Simulation summary

When the decomposition of surface-bound (CH₃)₃CN to surface-bound CH₃C(CH₂)(CH₃)N and hydrogen adatom on Mo(321) is calculated with harmonic transition-state theory on optB88-vdW//rev-vdW-DF2 (remark: the same calculation in rev-vdW-DF2 missed its lab check on barriers), the log10 of the forward rate constant in s⁻¹ (200 °C) is 4.4, the log10 of the forward rate constant in s⁻¹ (300 °C) is 5.7, the log10 of the forward rate constant in s⁻¹ (400 °C) is 6.6 and the log10 of the backward rate constant in s⁻¹ (300 °C, per site at unit coverages) is -0.2.